Calculated properties

With rev-vdW-DF2, we obtain for the reaction Hf(N(CH3)2)2CpN* → Hf(N(CH3)2)CpN* + N(CH3)2* on Hf/N-terminated HfN(100) a transition-state Hf–N bond length for the bond being broken of 3.57 Å, an imaginary frequency of the transition state (magnitude, rigid slab) of 102 1/cm, a net charge on the adsorbate at the saddle point (Bader partitioning) of -1.45 e and a zero-point energy contribution to the forward activation barrier of -0.06 eV.